1. monoclinic Bi2S3O10 (C2/c, No. 15): PBEsol V/N 13.7 A^3/atom
2. TaRu (P4/mmm): PBEsol DOS within ~0.2 eV of EF 1.000 states/eV per atom, Fermi velocity averaged over the Fermi surface 4.909 10⁵ m/s
3. tetragonal Fe7Pd9 (I4/mmm, No. 139), +0.5% biaxial strain in the (110) plane: HSE06 (remark: not the ground state) DOS within ~0.4 eV of EF 0.197 states/eV per atom, DOS spin polarization near EF 8.93 %, maximum local spin moment 3.552 μ_B
4. Ca2Co2Cu (Immm): WC net magnetization 0.33 μB per atom
5. cubic NbCo2Si (Fm-3m, No. 225): MACE-MPA-0 (machine-learned potential) softest optical mode frequency at q = 0 (negative if unstable) 105.7 cm⁻¹
6. Pt3Ag7 (C2/m): PBEsol V/N 16.0 A^3/atom
7. rhombohedral TaNbCo3Cu (R3m, No. 160): PBEsol V/N 12.4 A^3/atom
8. rhombohedral Cu2MoCl6 (R-3, No. 148), +0.75% biaxial strain in the (0001) plane: r²SCAN+D3(BJ) V/N 21.7 A^3/atom
9. BaCaMn4As4 (Pm), +2% biaxial strain in the (001) plane, other dimensions held: PBEsol net magnetization 0.02 μB per atom
10. Mg4YSe5 (I4/mmm), on the lattice of Mg4ScSe5: HSE06 DOS within ~0.2 eV of EF 0.151 states/eV per atom
11. monoclinic Nb2NiSb (P2_1/m, No. 11): PBEsol softest optical mode frequency at q = 0 (negative if unstable) 66.64 cm⁻¹
12. trigonal ScInAl2N4 (P3m1, No. 156): PBE0 computed minimum vertical band gap 3.577 eV
13. TaRuSi (Pnma): LAK computed band gap 0.00 eV [lab value: TaRuSi (oI36, Ima2): band gap = 0 eV (a metal, no gap)]
14. rhombohedral GaIn3AlN5 (R3m, No. 160): r²SCAN-L V/N 13.8 A^3/atom
15. hexagonal Ni3AuSn2 (P6/mmm, No. 191), P6/mmm order with 33% unlike pairs: r²SCAN computed band gap 0.00 eV
16. hexagonal CsNbS2 (P-6m2, No. 187): r²SCAN formation enthalpy -1.30 eV atom⁻¹
17. ScTi2VO6 (R3), R3 order with 62% unlike pairs: PBEsol (remark: doubtful) formation enthalpy -3.00 eV atom⁻¹
18. YbOCl (R-3m), -3% uniaxial strain along [11-20]: HSE06+BSE exciton binding energy (lowest direct state) 0.875 eV, optical gap (lowest bright exciton) 5.820 eV, refractive index at λ = 589 nm from the Bethe–Salpeter equation 1.986
19. monoclinic Cs2CaMn2Te4 (C2/m, No. 12), +0.8% biaxial strain in the (010) plane: PBEsol computed band gap 1.03 eV
20. orthorhombic Cu2CdSiS2Se2 (Fmm2, No. 42): r²SCAN V/N 20.7 A^3/atom
21. CaNbO2 (R-3m): PET-OMat-S (machine-learned potential) θD^el 572.2 K
22. cubic Mg3ZnS4 (P-43m, No. 215): PBEsol hole eff. mass (directional harmonic avg.) 0.579 m0
23. Cu3Ga (Fm-3m): mBEEF formation enthalpy -0.13 eV atom⁻¹
24. triclinic C52H32N6 (P-1, No. 2), at 1 GPa: DD-RSH-CAM computed band gap 3.43 eV
25. MoAsF6 (R-3): r²SCAN50 computed band gap 7.37 eV
26. tetragonal SrMgAuSi2 (I-4m2, No. 119): MACE-MPA-0 (machine-learned potential) formation enthalpy -0.48 eV atom⁻¹
27. In4GaN5 (I4/m), +1.6% uniaxial strain along [100]: GFN1-xTB (tight binding) strain-induced change in total energy 2.196 meV atom⁻¹, stress along the uniaxial loading direction (positive for tension) 3.106 GPa
28. hexagonal Sr3MnN3 (P6_3/m, No. 176), no spin: vdW-DF-cx DOS within ~0.4 eV of EF 0.687 states/eV per atom
29. monoclinic Rb3KCd2Pb2 (Pm, No. 6): r²SCAN softest optical mode frequency at q = 0 (negative if unstable) 34.67 cm⁻¹
30. UZn2P2O10 (C2/m): HISS computed band gap 5.14 eV
31. Nb3Mo2WC2N4 (Cm): mTASK DOS within ~0.4 eV of EF 0.268 states/eV per atom
32. monoclinic Zr2Nb4Mo2Si3Ge (C2, No. 5): PET-OMAD-S (machine-learned potential) (remark: without LO-TO splitting) highest Γ-point phonon frequency 379 cm⁻¹